Computed values

## clean (110) facet of W, reaction benzaldehyde → C7H5O* + H* (by C-H scission), in-plane cell area 1.13 nm²
RPBE//r2SCAN+rVV10 results
remark: not checked against measurements
adsorbed-product state energy with respect to the isolated reactants (with annealing of the surface): -2.46 eV

## F-covered Mo(110) (3.6 F atoms per nm² on the terrace), etch step *MoF + *F → MoF2(g) (the Mo is an adatom, and takes F from the terrace), 1.12 nm² slab cell
r2SCAN+rVV10 results
remark: not checked against measurements; the open-shell product is less sure
ΔE_r for forming the separated products: 5.09 eV
product desorption energy: 4.84 eV
product desorption energy, starting from its lowest-energy adsorption mode found: 5.25 eV

## the gas-phase dissociative ionization e⁻ + YEtCl2 → YEtCl + Cl⁺ + 2 e⁻
CCSD(T)//ωB97X-D3(BJ) results
remark: not checked against measurements
thermodynamic threshold (T = 0 K): 18.44 eV

## heavily phosphorus-doped Si₃Ge (P-4m2, doping concentration 3.8 × 10²⁰ cm⁻³, 3.12% of the Ge sublattice), ordered alloy, periodically repeated neutral dopants, lattice constants fixed at the undoped r2SCAN values, no SOC
r2SCAN results
remark: not checked against measurements
v_doped/v_undoped (band velocity at the Fermi surface, supercell folding corrected): 0.99
spectral weight of the unfolded band at the Fermi surface: 92 %
P-derived fraction of the band at the Fermi level E_F: 4.6 %
fraction of the band on the replaced host atom prior to doping, at the Fermi surface: 1.3 %

## RuO₄ adsorbed on monolayer MoS₂ (freestanding), non-dissociative adsorption, θ = 0.72 nm⁻²
RPBE-D3//r2SCAN+rVV10 results
remark: not checked against measurements
adsorbate binding energy E_b (more negative = stronger binding): -0.44 eV

## GaN(0001) with H₂O on one quarter of the topmost Ga atoms and OH on all the others, band of the torsion of OH bonded to Ga (mixed with the Ga-O stretch of OH bonded to Ga; torsion of OH2 bonded to Ga; the highest in wavenumber of 4 such; one mode per cell), 1.0 nm² per periodic cell
PBEsol results
remark: not checked against measurements; the slab has an unscreened polarization field; rough, from few k-points
I_IR per cell (in-plane, x + y): 31 km/mol

## C (space group Fd-3m), Co on C's site, in its lowest form at each charge
HSE06 results
remark: a doubtful electronic state
(0/-1) charge transition level above the VBM at -1.5% hydrostatic volume change: 3.339 eV
(0/-1) charge transition level above the VBM at +1.5% hydrostatic volume change: 3.259 eV
(0/-1) transition level above the valence band maximum under -2% biaxial (001) in-plane strain, for the lowest-energy orientation: 3.307 eV
(0/-1) transition level above the valence band maximum under +2% biaxial (001) in-plane strain, for the lowest-energy orientation: 2.863 eV
defect level E(0/-1) − E_v in the most stable orientation, uniaxially stressed along [110] to -1% strain: 3.247 eV
defect level E(0/-1) − E_v in the most stable orientation, uniaxially stressed along [110] to +1% strain: 3.272 eV

## substitutional C on the Si site near the SiO₂/4H-SiC(11̄00) interface, 2.0 Å inside the 4H-SiC as measured from interface 1, site with 4 bonds to C
r2SCAN results
remark: one site in one model; shallow levels aren't counted
q(E_F = E_VBM), 4H-SiC: 1 e
most stable charge state when E_F lies at the CBM of 4H-SiC: -1 e